First-principles data

crystal & case & method & remark & mean Br-In ICOHP for added Br bonded to 2 In [eV] & ⟨ICOBI⟩(Br–In), added Br, CN_In = 2 \\
\hline
clean InP(110) surface after uptake of 16.3 Br atoms/nm² & 1.47 nm² supercell & r2SCAN+rVV10 & a lower structure may exist; a rebuilt layer, which a real surface needn't reach; from a provisional projection & -3.31 & 0.52 \\